Calculated properties

Calculations on CuNiSr2 (R3m) with rSCAN (remark: doubtful) yield an average v_F of 4.053 10⁵ m/s. Calculations on PbMg2SiPAs3 (P1) with WC (remark: doubtful) yield an electron effective mass m* of 0.08 m_0. Calculations on InNiAuPd (Pmmm) with DFT-PBEsol yield a min. optical phonon freq. at Γ (imag. as negative) of 91.41 cm^-1, an electron-phonon interaction constant lambda of 0.114 and an electronic mean free path ℓ at 300 K of 22.90 nm. Calculations on ZrLi2RbKTe4 (P2) with SevenNet-l3i5 (machine-learned potential) yield a cell volume per atom of 36 Å³/atom. With SevenNet-l3i5 (machine-learned potential), we obtain for ScSb3S6 (R-3) an elastic constant C44 of 15.24 GPa, a maximum zone-centre phonon frequency ω_max of the modelled cell of 343.5 cm^-1, a polycrystalline Poisson's ratio ν (Hill average) of 0.298, an aggregate compressional wave velocity V_P of 3.340 km/s, a v_t (polycrystal) of 1.792 km/s and a θ_D from elastic constants of 199.2 K. With DFT-PBEsol, we obtain for W4TaHfC4 (P2/m) a bulk modulus of 327 GPa. Calculations on PdHf3 (P4/mmm) with optPBE-vdW yield an electronic density of states near the Fermi level (within about 0.2 eV) of 0.929 states/eV per atom and an average v_F of 3.111 10⁵ m/s. With HISS, we obtain for Sr2Cu2HgO2Se2 (I4/mmm) an elastic constant C33 of 84.09 GPa, an elastic constant C44 of 19.77 GPa, a polycrystalline Poisson's ratio ν (Hill average) of 0.337, an aggregate compressional wave velocity V_P of 3.977 km/s, a v_t (polycrystal) of 1.970 km/s and a θ_D from elastic constants of 247.7 K. Calculations on α-Ti (P63/mmc) with DFT (LDA) yield an electronic density of states near the Fermi level (within about 0.2 eV) of 1.138 states/eV per atom and an average v_F of 2.523 10⁵ m/s. Calculations on BaIrNiZn (R3m) with MACE-MPA-0 (machine-learned potential) yield a cell volume per atom of 22 Å³/atom. With MACE-MPA-0 (machine-learned potential), we obtain for HgCdSSe (R3m) an isotropic shear modulus μ (Hill approximation) of 13.49 GPa, a Hill-averaged Young's modulus of 36.63 GPa, an elastic constant C11 of 66.62 GPa, an elastic constant C12 of 34.05 GPa, an elastic constant C13 of 28.68 GPa and an elastic constant C33 of 71.06 GPa. With r2SCAN+SOC, we obtain for TaNbAsBi (Pc) a cell volume per atom of 20 Å³/atom. With MS-PBEl, we obtain for Ni2Ag2AsP (P4mm) (in the unit cell of Rh2Ni2AsP) an electronic density of states near the Fermi level (within about 0.2 eV) of 0.607 states/eV per atom. With SevenNet-0 (machine-learned potential), we obtain for Sn2Ga2SrBa (P4mm) a min. optical phonon freq. at Γ (imag. as negative) of 20.13 cm^-1. With PET-MAD-S 1.6 (machine-learned potential), we obtain for GaAl3La6Ge2 (C2) a v_t (polycrystal) of 2.020 km/s and a θ_D from elastic constants of 221.4 K. With DFT (LDA), we obtain for Mo2IrRh (Cmmm) a cell volume per atom of 14 Å³/atom.